B2GP-PLYP-D3(BJ)//ωB97X-D3(BJ) run on the gas-phase dissociative electron attachment e⁻ + Sn(vinyl)4 → Sn(vinyl)3⁻ + C2H3 (remark: not checked against measurements) finished: thermodynamic threshold (T = 0 K) = 1.30 eV
ωB97M-V//ωB97X-D3(BJ) run on gas-phase dissociative ionization e⁻ + SnCl2(thf) → SnCl(thf)⁺ + Cl + 2 e⁻, thf: tetrahydrofuran (remark: not checked against measurements) finished: thermodynamic threshold (T = 0 K) = 10.03 eV
r2SCAN-D4//ωB97X-D3(BJ) run on the gas-phase dissociative electron attachment e⁻ + LaF3 → LaF2 + F⁻ (remark: not checked against measurements) finished: thermodynamic threshold (T = 0 K) = 3.33 eV
CCSD(T)//ωB97X-D3(BJ) run on gas-phase dissociative electron attachment e⁻ + InMe(NCO) → InMe⁻ + NCO (remark: not checked against measurements) finished: thermodynamic threshold (T = 0 K) = 2.42 eV